{"formula": "AlN", "sg": "F-43m", "case": "+4.5% [001] uniaxial strain, lateral dimensions fixed", "xc": "PBEsol+D3(BJ)", "energy relative to the unstrained structure [meV atom⁻¹]": 18.01, "axial stress under uniaxial loading (tensile positive) [GPa]": 12.92}
{"formula": "Sn2Si3C3", "sg": "Pm", "case": "+1% biaxial strain in the (100) plane", "xc": "PET-MAD-S 1.6 (machine-learned potential)", "energy relative to the unstrained structure [meV atom⁻¹]": 1.416, "average of the two in-plane principal stresses (tension taken as positive) [GPa]": 1.487}
{"formula": "zinc-blende CdS", "sg": "F-43m", "case": "strained +4.5% in shear between [001] and [110]", "xc": "SCAN+rVV10", "energy relative to the unstrained structure [meV atom⁻¹]": 4.360, "τ [GPa]": 1.114}
{"formula": "AgLi2LaP2", "sg": "P-3m1", "case": "ε_[0001] = -3%, uniaxial", "xc": "DFT-r2SCAN", "energy relative to the unstrained structure [meV atom⁻¹]": 6.335, "axial stress under uniaxial loading (tensile positive) [GPa]": -3.732}
{"formula": "SnSi3", "sg": "Cmcm", "case": "-3% biaxial strain in the (001) plane", "xc": "PET-OMAD-S (machine-learned potential)", "energy relative to the unstrained structure [meV atom⁻¹]": 16.88, "average of the two in-plane principal stresses (tension taken as positive) [GPa]": -3.826}
{"formula": "ordered Ga0.5Al0.5N", "sg": "P-4m2", "case": "(001)-plane biaxial strain: +0.8%", "xc": "DFT-r2SCAN", "energy relative to the unstrained structure [meV atom⁻¹]": 1.115, "average of the two in-plane principal stresses (tension taken as positive) [GPa]": 2.151}
{"formula": "Ta5Fe", "sg": "P4/mmm", "case": "+2.4% (100) biaxial strain, out-of-plane dimension fixed", "xc": "PET-OMat-S (machine-learned potential)", "energy relative to the unstrained structure [meV atom⁻¹]": 24.34, "average of the two in-plane principal stresses (tension taken as positive) [GPa]": 9.221}
{"formula": "SnGeSi", "sg": "C2/m", "case": "-0.8% biaxial strain in the (100) plane", "xc": "DFT-r2SCAN", "energy relative to the unstrained structure [meV atom⁻¹]": 1.527, "average of the two in-plane principal stresses (tension taken as positive) [GPa]": -1.216}
{"formula": "W3MoS5Se3", "sg": "P3m1", "case": "ε_[11-20] = -0.8%, uniaxial", "xc": "GFN1-xTB (tight binding)", "remark": "doubtful: it relaxed to a cell whose proportions differ from the given one's by over 8%", "energy relative to the unstrained structure [meV atom⁻¹]": 0.639, "axial stress under uniaxial loading (tensile positive) [GPa]": -1.453}
{"formula": "GaAs", "sg": "P42/mnm", "case": "(001)-plane biaxial strain: +2.4%", "xc": "SCAN+rVV10", "remark": "doubtful: the cell isn't fully relaxed", "energy relative to the unstrained structure [meV atom⁻¹]": 11.76, "average of the two in-plane principal stresses (tension taken as positive) [GPa]": 3.021}
{"formula": "ZnO", "sg": "F-43m", "case": "-2.4% [110] uniaxial strain, lateral dimensions fixed", "xc": "mBEEF", "energy relative to the unstrained structure [meV atom⁻¹]": 3.401, "axial stress under uniaxial loading (tensile positive) [GPa]": -6.060}
{"formula": "Ga2AlNP2", "sg": "I-4m2", "case": "(001)-plane biaxial strain: -3.6%", "xc": "DFT-r2SCAN", "energy relative to the unstrained structure [meV atom⁻¹]": 25.55, "average of the two in-plane principal stresses (tension taken as positive) [GPa]": -6.884}
{"formula": "Ba2LaZrO6", "sg": "C2/m", "case": "ε_[010] = -0.8%, uniaxial", "xc": "MACE-MPA-0 (machine-learned potential)", "energy relative to the unstrained structure [meV atom⁻¹]": 0.352, "axial stress under uniaxial loading (tensile positive) [GPa]": -0.812}
{"formula": "CdCuOS", "sg": "P4/nmm", "case": "-1.5% biaxial strain in the (100) plane", "xc": "r2SCAN+SOC", "remark": "doubtful", "energy relative to the unstrained structure [meV atom⁻¹]": 2.089}
{"formula": "Ba3Sb2O8", "sg": "R-3m", "case": "-1.2% biaxial strain in the (0001) plane", "xc": "PBEsol+D3", "energy relative to the unstrained structure [meV atom⁻¹]": 1.805, "average of the two in-plane principal stresses (tension taken as positive) [GPa]": -1.466}
{"formula": "Pb2SnSTe2", "sg": "P3m1", "case": "+1.6% biaxial strain in the (0001) plane, other dimensions held", "xc": "DFT (LDA)", "energy relative to the unstrained structure [meV atom⁻¹]": 5.049, "average of the two in-plane principal stresses (tension taken as positive) [GPa]": 1.784}
{"formula": "SrCaRh4Sn4", "sg": "Cmmm", "case": "ε_[001] = +3%, uniaxial", "xc": "PET-OMAD-S (machine-learned potential)", "energy relative to the unstrained structure [meV atom⁻¹]": 5.353, "axial stress under uniaxial loading (tensile positive) [GPa]": 2.369}
{"formula": "MgBe2SeS2", "sg": "Cc", "case": "ε_[001] = -1.2%, uniaxial", "xc": "CHGNet 0.3.0+D3(BJ) (machine-learned potential)", "energy relative to the unstrained structure [meV atom⁻¹]": 0.487, "axial stress under uniaxial loading (tensile positive) [GPa]": -0.799}
{"formula": "BaSi2", "sg": "P6/mmm", "case": "-3% biaxial strain in the (11-20) plane", "xc": "DFT-PBEsol", "remark": "doubtful", "energy relative to the unstrained structure [meV atom⁻¹]": 13.10}
{"formula": "MgTe", "sg": "F-43m", "case": "+2.4% uniaxial strain along [110]", "xc": "vdW-DF", "energy relative to the unstrained structure [meV atom⁻¹]": 2.313, "axial stress under uniaxial loading (tensile positive) [GPa]": 0.852}
{"formula": "Mg2Cd3SeTe4", "sg": "R3m", "case": "(10-10)-plane biaxial strain: +1.6%", "xc": "DFT-r2SCAN", "energy relative to the unstrained structure [meV atom⁻¹]": 3.233, "average of the two in-plane principal stresses (tension taken as positive) [GPa]": 0.968}
{"formula": "S", "sg": "C2221", "case": "(001)-plane biaxial strain: -0.75%", "xc": "PET-OMAD-S+D3(BJ) (machine-learned potential)", "energy relative to the unstrained structure [meV atom⁻¹]": 0.264, "average of the two in-plane principal stresses (tension taken as positive) [GPa]": -0.279}
{"formula": "Ag2ZnSnS4", "sg": "I-42m", "case": "(110)-plane biaxial strain: -1%", "xc": "DFT (LDA)", "energy relative to the unstrained structure [meV atom⁻¹]": 1.580, "average of the two in-plane principal stresses (tension taken as positive) [GPa]": -1.088}
{"formula": "ilmenite-type CaSnO3", "case": "(0001)-plane biaxial strain: +2%", "xc": "DFT-PBEsol", "energy relative to the unstrained structure [meV atom⁻¹]": 9.534, "average of the two in-plane principal stresses (tension taken as positive) [GPa]": 5.652}